Calculated properties

| Formula | Symmetry | System | Functional | Result |
|---|---|---|---|---|
| CrCu$_2$ZnN | P4/mmm, #123 | (001) plane strained biaxially by -4.5%, remaining dimensions unchanged | DFT (LDA) | average DOS within approximately ±0.2 eV of the Fermi level 0.497 states/eV per atom; spin polarisation in the vicinity of the Fermi level 19.58 %; highest spin magnetic moment among all atomic sites 0.700 μB; MAE (positive for easy axis) -0.002 meV atom⁻¹; magnetocrystalline anisotropy energy density (positive for an easy axis) -0.040 MJ/m³; local orbital moment on the most magnetic species -0.004 μB |
| SrCaTi$_4$O$_{10}$ | P1, #1 | under biaxial strain of -1% in the (100) plane | DFT (r2SCAN) | calculated energy band gap 3.24 eV |